Simulation summary

According to r²SCAN+rVV10, the reaction Al(CH3)3(g) → Al(CH3)2* + CH3* (dissociative adsorption) at two atoms of one trimer (bare As and bare As) on clean (111)B surface of GaAs with 2×2 reconstruction (in-plane supercell area 1.66 nm²) (remark: this method missed its lab check on barriers) has a surface reaction barrier from the adsorbed reactant, E_act of 1.44 eV, an E_TS relative to separated reactants of 0.83 eV, a ΔE‡_rev of 1.73 eV and an overall energy barrier (largest rise from any state to a later one) of 1.44 eV. At the optB88-vdW//r²SCAN+rVV10 level, the reaction MoF6 → MoF5* + F* at a full inhibitor layer of acetic acid (bound by AcOH → C2H3O2* + ½ H2; 7.4 per nm²), less one molecule per cell, on bare W(110) (1.48 nm² cell) (remark: not checked against measurements; the adsorbed precursor is ionized, so this holds only at about one per cell) shows an E_TS − E_IS, with the adsorbed state as initial state (IS) of 1.29 eV. According to r²SCAN+rVV10, the ligand transfer F* + SOCl2 → Cl* + SOFCl, which hands Cl to a top Hf atom (originally bonded to 6 F) on HfF4 surface with (100) orientation (1.52 nm² slab cell) (remark: this method missed its lab check on barriers; a higher saddle may lie on the way; a lower path may exist) has a forward activation barrier starting from the adsorbed reactant of 1.22 eV, a transition state energy with respect to the separated reactants of 0.03 eV, an energy barrier of the back reaction from the adsorbed products of 0.35 eV and an effective barrier including desorption, defined as the largest rise from any state to a later state of 1.38 eV. At the ωB97M-V//r²SCAN+rVV10 with a CCSD(T) cluster correction level, the etch step (*N)Si(OH)3 + HCOOH(g) → *NH + Si(OCHO)(OH)3(g) (HCOOH breaking the last Si-N back bond; once the site has reacted with 2 H2O) on β-Si3N4(0001) terminated with 6.0 NH2/nm² and 6.0 NH/nm² (1.50 nm² slab cell) (remark: r2SCAN+rVV10 missed its lab check on barriers) shows a forward activation barrier starting from the adsorbed reactant of 1.62 eV, a transition state energy with respect to the separated reactants of 0.82 eV and an energy barrier of the back reaction from the adsorbed products of 1.95 eV.